First-principles data

With DFT-r2SCAN, we obtain for BaMgGe in P213 a quadrupole coupling size (Mg) of 15.9 MHz, a highest NQR line (Mg) of 4.78 MHz, a field gradient Vzz (Ge) of -3.19 ×10²¹ V/m², a field gradient's asymmetry (Ge) of 0.00, a quadrupole coupling size (Ge) of 15.1 MHz and a highest NQR line (Ge) of 2.52 MHz.
Calculations on YNaSiS4 in P21/m, #11 with DFT-r2SCAN yield a distance to the next valence band of 0.28 eV.
Calculations on Cd2CeK3O6 in C2/m, #12 with DFT-HSE06 yield a sizes of the largest moments within atomic spheres (O) of 0.24 μB.
Calculations on GaHgRbF6 in P312, #149 with r2SCAN + SOC yield a r2SCAN gap with the coupling of 3.62 eV.